When Ag2HgGeSe2Te2 [No. 42] is calculated with GGA-PBEsol, the lowest optical phonon at the zone centre (negative if imaginary) is 12.46 cm⁻¹, the mean lattice thermal conductivity at 300 K is 0.455 W/(m K) and the mean lattice thermal conductivity at 300 K with a single isotope of each element is 0.456 W/(m K). We ran GGA-PBEsol on Hf2NiAl3 [R-3m] and found that its lowest optical phonon at the zone centre (negative if imaginary) is 110.1 cm⁻¹. We ran GGA-PBEsol on MoB4 [P63/mmc] and found that its bulk modulus is 292 GPa. When MgB2S4 [No. 87] is calculated with PET-OMat-S+D3(BJ) (machine-learned potential), the elastic constant C44 is 15.95 GPa, the Poisson's ratio (Hill average) is 0.263, the longitudinal speed of sound in a polycrystal is 5.727 km/s, the transverse speed of sound in a polycrystal is 3.249 km/s and the elastic Debye temperature is 422.7 K. When TiAuAl [No. 216] is calculated with rSCAN, the hole mass (harmonic mean over directions) is 1.665 m_e. When AgCdInS3 [No. 8] is calculated with r2SCAN meta-GGA, the electron effective mass is 0.13 m_e. We ran SevenNet-0 (machine-learned potential) on CaMgIn2 [No. 225] and found that its bulk modulus is 35 GPa. We ran PET-OMat-S (machine-learned potential) on Fe6AlGe [No. 123] and found that its volume is 12 Å³/atom.